First-principles data

With transition-state theory on HSE06-D3(BJ)//r²SCAN+rVV10 with a ωB97M-V cluster correction, we obtain for the etch step (*Ge)GeHCl2 + HF(g) + H2O(g) → *GeH + GeHCl2F(g) + H2O(g) (HF breaking the last Ge-Ge back bond, with H2O as the proton's relay) on H-terminated Ge(111) (one H per surface Ge atom) (lateral cell size: 1.25 nm²) (remark: r2SCAN+rVV10 missed its lab check on barriers; a lower path may exist) a log10 of the rate constant of crossing the barrier in s⁻¹ (from the adsorbed state, 25 °C) of -23.6, a log10 of the rate constant of crossing the barrier in s⁻¹ (from the adsorbed state, 250 °C) of -8.7 and a log10 of the rate constant of crossing the barrier in s⁻¹ (from the adsorbed state, 600 °C) of -0.8.
With transition-state theory on r²SCAN+rVV10, we obtain for the reaction O-Si(OEt)3* + H2O2 → O-Si(OEt)2(OOH)* + EtOH (co-reactant's ligand exchange; following O-H* + Si(OEt)4 → O-Si(OEt)3* + EtOH; the grafted Si is bonded to one O of the surface) on α-cristobalite SiO2(101) at a hydroxyl coverage of 4.9 nm⁻² (one OH per silanol Si) (computational cell spanning 1.63 nm^2) (remark: this method missed its lab check on barriers; a lower path may exist) a log10 of the rate constant of crossing the barrier in s⁻¹ (from the adsorbed state, 300 °C) of 2.3 and a log10 of the rate constant of crossing the barrier in s⁻¹ (from the adsorbed state, 400 °C) of 3.8.
With transition-state theory on HSE06-D3(BJ)//r²SCAN+rVV10, we obtain for the etch step (*N)SiF3 + HF(g) + H2O(g) → *NH + H2O(g) + SiF4(g) (HF breaking the last Si-N back bond, with H2O as the proton's relay; once the site has reacted with 2 HF; the site also has a dative bond) on β-Si3N4(0001) with 6.0 NH2 and 6.0 NH per nm² (1.50 nm² cell) (remark: r2SCAN+rVV10 missed its lab check on barriers; the reference surface relaxed to a lower form) a log10 of the rate constant of crossing the barrier in s⁻¹ (from the adsorbed state, 25 °C) of -9.0, a log10 of the rate constant of crossing the barrier in s⁻¹ (from the adsorbed state, 250 °C) of 0.3 and a log10 of the rate constant of crossing the barrier in s⁻¹ (from the adsorbed state, 600 °C) of 5.3.